{"compound": "Cs2SnI4", "space_group": "I4/mmm", "system": "119Sn Mössbauer spectrum", "method": "r2SCAN+rVV10", "isomer shift against CaSnO3 or SnO2 (Sn) [mm/s]": 3.85, "quadrupole splitting (Sn) [mm/s]": -0.14, "field gradient Vzz (Sn) [×10²¹ V/m²]": 1.74, "field gradient's asymmetry (Sn)": 0.00}
{"compound": "NbWPd", "space_group": "P4/nmm", "method": "DFT-r2SCAN", "plasma frequency [eV]": 4.57, "rms Fermi velocity [×10⁵ m/s]": 5.16, "resistivity times mean free path [×10⁻¹⁶ Ω m²]": 12.7, "lowest plasma frequency [eV]": 4.08, "highest plasma frequency [eV]": 4.80, "resistivity times mean free path along best axis [×10⁻¹⁶ Ω m²]": 11.2}